{"formula": "chlorinated monoclinic HfO2(-111), with 2.3 terminal Cl and 6.9 bridging Cl per nm²", "case": "O atom (bonded to H and C, and to Hf of the surface; donating an H bond to Cl) of intact adsorbed MeOH, coverage 0.76 per nm²", "xc": "r2SCAN on r2SCAN+rVV10 geometries", "Bader charge of O (ground state) [e]": -1.25, "Bader charge of O (with the core hole, counting its charge) [e]": -0.79, "adsorbate's gain of Bader electrons with the core hole (which overstates the charge transfer)": 0.20}